Computed values

The band of the In-O stretch of O bonded to Al, Ga and In (mixed with the bend of OH bonded to Al and In; one mode per cell) at the reacting site before the step O-H* + O-AlMe2* → (O)2AlMe* + CH4 (earlier: AlMe3 monomer binds at O-H and loses Me as CH4) on amorphous InGaZnO<sub>4</sub> with a surface OH density of 6.9 nm⁻² (1.2 nm² cell) was studied in GGA-PBEsol (remark: not checked against measurements; one small patch, and a learned potential made the glass; less sure, as it couples to atoms that were held; rough, from few k-points), where its in-plane IR intensity per cell (x + y) equals 19 km/mol.
Within RPBE//rev-vdW-DF2, the reaction ZrCpCl3* + Al* → ZrCpCl2* + AlCl* on Al-terminated D023-ZrAl3(110) is found to have an activation energy relative to the separately adsorbed reactants of 0.59 eV.
Within HSE06 ΔSCF on r2SCAN+rVV10 geometries, an O atom (in HOZn; bonded to H and Zn, and to Zn of the surface) of the adsorbed product of the step O-ZnMe* + H2O → O-Zn(OH)* + CH4 (earlier: ZnMe2 binds at O-H and loses Me as CH4) on hydroxylated wurtzite ZnO(0001), with 5.6 bridging OH per nm² (coverage 0.92 per nm²) (remark: its lab check passed, but had no case like this; the slab has an unscreened polarization field; the slab's own field lowers the top's lines by roughly 0.2 eV against the substrate's; the product may have lower forms) is found to have an O 1s binding energy (referenced to the vacuum level of the adsorbate-free surface, calibrated to one measured line) of 534.69 eV and an O 1s binding energy shift relative to the substrate peak of 1.57 eV.
Within HSE06 ΔSCF on r2SCAN+rVV10 geometries, an N atom (in C4H12N2Zr; bonded to 2 C and Zr) of the adsorbed product of the step O-H* + O-Zr(NMe2)3* → (O)2Zr(NMe2)2* + HNMe2 (earlier: Zr(NMe2)4 binds at O-H and loses NMe2 as HNMe2) on hydroxylated monoclinic HfO2(-111), with 2.3 terminal OH and 2.3 bridging OH per nm² (coverage 0.76 per nm²) (remark: not checked against measurements; the product may have lower forms) is found to have a N 1s core-level shift relative to N bonded to 2 C and Zr in gas-phase Zr(NMe2)4 of -0.23 eV.
Within LAK on r2SCAN geometries, In_Zn-doped Zn<sub>2</sub>SnO<sub>4</sub> (P<sub>4122</sub>) at 3.12% Zn-site occupancy, 7.7×10²⁰ cm⁻³ (periodic array of neutral dopants, site beside 6 O, at the undoped r2SCAN lattice, site symmetry 2, no spin-orbit coupling) (remark: not checked against measurements; another form is close in energy, and other methods may prefer it) is found to have a penetration of the Fermi level into the rigid conduction band of the undoped host filled with as many electrons of 0.945 eV and a DOS(E<sub>F</sub>) of the pristine host under equivalent rigid-band electron doping of 1.5e+21 per eV per cm³.
Within HSE06 hybrid DFT, P on the Ge site neighboring Al on the Ge site (PGe–AlGe) in hexagonal GeO<sub>2</sub> (in its lowest form at each charge) (remark: not checked against measurements) is found to have a change in defect formation energy at -1.5% volumetric strain under hydrostatic deformation, charge state 0 of -18 meV, a change in defect formation energy at +1.5% volumetric strain under hydrostatic deformation, charge state 0 of 16 meV, a formation energy at -2% (001) biaxial strain relative to the unstrained crystal, q = 0 of -14 meV, a formation energy at +2% (001) biaxial strain relative to the unstrained crystal, q = 0 of 10 meV, a formation enthalpy change of the defect in charge state 0 with uniaxial loading along [100] to -1% strain, preferred orientation of -18 meV and a formation enthalpy change of the defect in charge state 0 with uniaxial loading along [100] to +1% strain, preferred orientation of -15 meV.
An O atom (bonded to 1 In, 1 Ga and 1 Zn; 3.56 Å from the defect) at two interstitial H from a split H2 (charge 0; as one H on metal and a hydroxyl; the metals nearest to either H are Zn at 1.6 Å, Zn at 2.5 Å, In at 2.6 Å, In at 2.6 Å and In at 2.8 Å) in amorphous In-Ga-Zn-O (In:Ga:Zn = 1:1:2) was studied in LAK on r2SCAN geometries (remark: such values missed their lab check; a learned potential made the glass), where its ¹⁷O quadrupole coupling constant (C_Q) equals 4.74 MHz.
Within r2SCAN meta-GGA, vacancy-mediated migration of Rh in tungsten carbide (W<sub>2</sub>C) (P-31m) (on W's site, paired with a vacancy of W) (remark: not checked against measurements) is found to have a solute–vacancy binding energy (positive = attractive) of 0.40 eV.
An O atom (bonded to 1 In and 2 Ga; 3.15 Å from the defect) at interstitial H (charge -1; as H on metal; nearest metals Ga at 1.6 Å, Ga at 1.8 Å, Ga at 2.9 Å, Ga at 3.1 Å and In at 3.2 Å) in amorphous InGaO_x (In/Ga = 1/2) was studied in r2SCAN meta-GGA (remark: such values missed their lab check; a learned potential made the glass; usually not the lowest form at this charge; includes a lasting rearrangement of the glass), where its ¹⁷O quadrupole coupling constant (C_Q) equals 6.34 MHz and its electric field gradient asymmetry parameter equals 0.45.
The reaction N-SiH2(NHtBu)* + H → N-SiH(NHtBu)* + H2 (hydrogen abstraction by a radical; following N-H* + SiH2(NHtBu)2 → N-SiH2(NHtBu)* + tBuNH2; the grafted Si is bonded to one NH of the surface) on β-Si<sub>3</sub>N<sub>4</sub>(0001) functionalized with 6.0 NH<sub>2</sub> and 6.0 NH per square nanometer (1.50 nm² cell) was studied in r2SCAN+rVV10 (remark: so low a frequency is only rough), where its lower limit for the imaginary reaction-coordinate frequency of the activated complex equals 179 cm^-1.
electron attachment to an isolated WF<sub>5</sub>(NiPr<sub>2</sub>) molecule with dissociation into neutral WF<sub>5</sub> and the NiPr<sub>2</sub>⁻ anion was studied in r2SCAN-D4//ωB97X-D3(BJ) (remark: not checked against measurements), where its 0 K thermochemical limit for the reaction equals 2.51 eV.
Within r2SCAN ΔSCF on r2SCAN+rVV10 geometries, a Ta atom (bonded to 5 Cl, and to F of the surface) of intact adsorbed TaCl5 on low-cristobalite SiO<sub>2</sub>(101) with surface fluorine at an areal density of 4.9 nm⁻² (coverage 0.61 per nm²) (remark: its lab check passed, but had no case like this; its calibration, in a metal, may not carry over; less sure for a transition metal in a compound) is found to have a Ta 4f7/2 binding energy (referenced to the vacuum level of the adsorbate-free surface, calibrated to one measured line) of 33.32 eV.
Within ωB97M-V/SMD//B3LYP-D4, the fourth first-order saddle point for rupture of the W-O bond of the WO<sub>2</sub>(OH)-OWO<sub>2</sub>OH cluster (a model of WO<sub>3</sub>) by HF<sub>2</sub>⁻ in aqueous solution (4 further explicit waters, etchant at 1 mol/L, a path on which the metal first binds the new group; at this point: W-O breaks) is found to have a Wiberg bond index of the W–O bond to the leaving group of 0.03, a q<sub>IAO</sub>(central W) of 2.17 e and an IAO-derived partial atomic charge on the O being displaced of -0.85 e.
Within PBEsol on rescaled r2SCAN geometries, a free-standing 0.75 nm thick (101) film of CuAl2 (I4/mcm) (12 atomic layers, both faces Al-terminated and cut 0.34 Å above the next Cu layer, with 4.3 Cl atoms/nm² adsorbed in an ordered layer on the top face, 300 K, current along [1-1-1]) (remark: not checked against measurements) is found to have a ballistic electrical conductance per unit width with a rigid -0.2 eV shift of the Fermi level of 4.71 G₀/nm, a ballistic electrical conductance per unit width with a rigid -0.1 eV shift of the Fermi level of 4.99 G₀/nm, a ballistic electrical conductance per unit width with a rigid +0.1 eV shift of the Fermi level of 5.28 G₀/nm and a ballistic electrical conductance per unit width with a rigid +0.2 eV shift of the Fermi level of 4.33 G₀/nm.
One impact of a neutral 25 eV H atom on p(2×2)-reconstructed clean Si(100) with buckled dimers (incident along the normal, aimed at a point 0.1 Å from the highest Si atom, on a line that passes 0.10 Å from Si at the top and 1.82 Å from Si 1.4 Å below the top, slab at 0 K) was studied in RPBE molecular dynamics (remark: not checked against measurements; the pseudopotentials make the closest collision's repulsion too low; one trajectory, not a mean), where its no. of slab bonds still broken at the end equals 0.00.
Within PBEsol at r2SCAN's lattice, Zn on the Ga site neighboring N on the O site (ZnGa–NO) in beta-Ga<sub>2</sub>O<sub>3</sub> (charge +2, at a 4-fold site of Ga and a 3-fold site of O, C1 symmetry) is found to have a length of the defect's N-O bond of 1.270 Å.
A substitutional S dopant neighboring a substitutional C dopant (SGe–CGe) in Ge (in its lowest form at each charge) was studied in r2SCAN meta-GGA, where its transition level ε(+/0) measured from the VBM equals 0.06 eV, its ∂(ε(+1/0) − E<sub>VBM</sub>)/∂P equals -3 meV/GPa and its pressure coefficient of the energy separation from the (+1/0) level up to the CBM equals 49 meV/GPa.
An In atom (with a share of the trapped electrons; neighbours O at 2.12 and 2.40 Å; nearest metal Zn at 3.06 Å; 2.96 Å from the defect) at interstitial H (charge -1; as a hydroxyl; nearest metals Ga at 2.4 Å, Zn at 2.6 Å, In at 3.0 Å, Ga at 3.1 Å and Ga at 3.5 Å) in amorphous In-Ga-Zn-O (In:Ga:Zn = 1:2:1) was studied in r2SCAN ΔSCF (remark: not checked against measurements; a learned potential made the glass; it may ionize in a larger cell; metals trap two of the electrons, and in HSE06 such forms are almost never as stable as charge +1; without the cell's charged background, about 0.2 eV higher per unit of positive charge), where its In 3d core-level binding energy shift relative to the In average in the defect-free film equals -0.70 eV.
Within HSE06 hybrid DFT, substitutional Hf on the Si site near the Si(001) surface covered with HfO<sub>2</sub> (0.4 Å into the amorphous HfO2 from interface 2, the lower (001) face of Si against HfO2, at a site bonded to 2 O + 2 Si) (remark: one site in one model; one charge is only metastable; includes a wider rearrangement of the stack; not converged with the cell's size; this method missed its lab check) is found to have an ε<sub>vert</sub>(+2→+1) − E<sub>V</sub>(Si) of 0.17 eV, a lattice relaxation energy following the vertical +2 → +1 transition of 0.21 eV, an ε<sub>vert</sub>(+1→+2) − E<sub>V</sub>(Si) of -0.12 eV, a lattice relaxation energy following the vertical +1 → +2 transition of 0.09 eV and a total mass-weighted displacement, +2/+1 of 2.7 amu^½ Å.
The reaction SiH3* → SiH2* + H* (further dissociation; following SiH3(NiPr2) → SiH3* + NiPr2*; the grafted Si is bonded to no atom of the surface) on TiN(100) surface without adsorbates (1.16 nm² cell) was studied in rev-vdW-DF2//r2SCAN+rVV10 (remark: not checked against measurements), where its energy change of the reaction equals 0.46 eV.
Within LAK on r2SCAN geometries, an O atom (bonded to 3 In; 2.86 Å from the defect) at two interstitial H from a split H2 (charge 0; as one H on metal and a hydroxyl; the metals nearest to either H are In at 1.8 Å, Zn at 2.3 Å, Zn at 2.4 Å, In at 2.8 Å and In at 2.8 Å) in amorphous InZnO_x (In/Zn = 5/1) (remark: such values missed their lab check; a learned potential made the glass) is found to have a ¹⁷O quadrupole coupling constant (C_Q) of 4.02 MHz.
the O-site F dopant in amorphous InGaZnO (In/Ga/Zn = 1/3/6) (at an O site originally bonded to Zn at 1.92 Å, Zn at 1.97 Å, Ga at 2.03 Å, In at 2.23 Å) was studied in HSE06 (relaxed in HSE06) (remark: a learned potential made the glass; not checked against measurements; one site in one model; a lower form of another sort isn't counted), where its Fermi level, counted upwards from the conduction band minimum, at which the ion takes two electrons and parts into a neutral O vacancy and a distant ion (charge +1) equals 0.39 eV.
Within transition-state theory on rev-vdW-DF2//r2SCAN+rVV10, the etch step SF6(g) → 2 F (each on 1 In) + SF4 (near the surface, with no covalent bond to it) (SF6 breaking its S-F bond) on (110)-oriented InP with a clean surface (1.47 nm² cell) (remark: not checked against measurements; a spin crossing wasn't calculated) is found to have a log10(rate/s⁻¹) per free site, from the gas at 1 Torr and 25 °C of -2.0, a log10(rate/s⁻¹) per free site, from the gas at 1 Torr and 250 °C of 0.7, a log10(rate/s⁻¹) per free site, from the gas at 1 Torr and 600 °C of 2.3, a log10 of the kinetic constant in s⁻¹ for the adsorbed molecule passing over the barrier at 25 °C of 5.3 and a log10 of the kinetic constant in s⁻¹ for the adsorbed molecule passing over the barrier at 250 °C of 9.0.
Ir in an interstitial position (Ir<sub>i</sub>) in titanium aluminum carbide (Ti<sub>2</sub>AlC) (P6<sub>3</sub>/mmc) was studied in r2SCAN meta-GGA, where its μ(Ir) equals 0 μB, its relaxation volume equals 9.3 Å^3, its nearest Ir–Al separation equals 2.34 Å and its nearest Ir–Ti separation equals 2.62 Å.
Si on Al's site next to Y on Al's site in wurtzite AlN (P63mc) (charge +1, C1 symmetry, atom: the defect's Si, with 4 N as neighbours) was studied in r2SCAN meta-GGA, where its largest eigenvalue of the on-site force-constant matrix (all other atoms held fixed) equals 35.6 eV/Å², its on-site force constant along the intermediate principal axis (all other atoms fixed) equals 32.2 eV/Å² and its lowest eigenvalue of the single-atom Hessian (all other atoms frozen) equals 28.8 eV/Å².
N2 adsorbed on bare In0.5Ga0.5As(110) (coverage 0.69 per nm², intact) was studied in HSE06-D3//r2SCAN+rVV10 (remark: the same calculation in r2SCAN+rVV10 missed its lab check; the alloy is an ordered stand-in), where its E<sub>slab</sub>+ads − E<sub>slab</sub> − E<sub>ads</sub>,free equals -0.22 eV.
Within HSE06 ΔSCF, an O atom (bonded to 3 Al at 1.73 to 2.04 Å; 5.0 Å from the defect's centre; 4.3 Å into the amorphous Al2O3 from the interface) at an O vacancy (charge 0; 0.4 Å into the amorphous Al2O3 from the interface) in a stack of amorphous Al2O3 on amorphous In3GaZn2O8 (remark: atoms' shifts narrowly missed their lab check; one small model of the interface) is found to have an E<sub>B</sub> − ⟨E<sub>B</sub>⟩ for O 1s (average taken inside the amorphous Al<sub>2</sub>O<sub>3</sub> without the defect) of -0.44 eV.
(Li, Sc) co-doped layered hexagonal ZnO with 8.33% Li and 8.33% Sc on the cation sites, layers held flat (stress-free, one quasi-random Zn40Li4Sc4O48 cell) was studied in GGA-PBEsol (remark: not checked against measurements), where its a-axis lattice parameter equals 3.422 Å and its lattice parameter c equals 4.475 Å.
Within binary-encounter-Bethe (BEB) theory on G0W0 levels//ωB97X-D3(BJ), gaseous SnCp2 (name: bis(cyclopentadienyl)tin) (remark: not checked against measurements) is found to have a Maxwellian EII rate coefficient at kT_e = 2 eV of 1.8e-15 m³/s, a Maxwellian EII rate coefficient at kT_e = 3 eV of 1.1e-14 m³/s, a Maxwellian EII rate coefficient at kT_e = 5 eV of 5.5e-14 m³/s and a Maxwellian EII rate coefficient at kT_e = 10 eV of 2.4e-13 m³/s.
B at an Ru site in a-Ru<sub>70</sub>Ta<sub>30</sub> (mean over sites) was studied in RPBE on r2SCAN geometries (remark: not checked against measurements; a learned potential made the glass; some hops differ from the host atom's; sites were chosen for an easy hop of the host's atom), where its binding energy of the solute–V_Ru pair at neighbouring sites (positive = bound) equals 0.52 eV.
W_4 on hydroxylated α-Al<sub>2</sub>O<sub>3</sub>(0001) (15.3 bridging OH nm⁻²) (lowest form found, unreacted with the surface) was studied in rev-vdW-DF2 (remark: the same calculation in r2SCAN+rVV10 missed its lab check; may include a change of the surface itself; the intact adatom is only metastable; rests on an intact structure that is metastable against reacting with the surface), where its cluster binding energy per atom vs. separated adatoms on the surface (positive = bound) equals 3.50 eV and its ΔE for detaching one adatom to infinite separation on the surface equals 4.88 eV.
Within RPBE//r2SCAN+rVV10, the etch step (*C)SiF3 + HF(g) + H2O(g) → *CH + H2O(g) + SiF4(g) (HF breaking the last Si-C back bond, with H2O as the proton's relay; once the site has reacted with 2 HF) on 4H-SiC(0001), with one H on each top Si atom (0.98 nm² cell) (remark: not checked against measurements; may include the relief of strain in an etched pit; on the hexagonally stacked one of this polytype's two terraces) is found to have a net energy change from isolated reactants to isolated products of -3.70 eV, a reaction energy ΔE<sub>r</sub> (free reactants to adsorbed products, desorption excluded) of -3.65 eV and an energy change on desorption of both gaseous product molecules of -0.06 eV.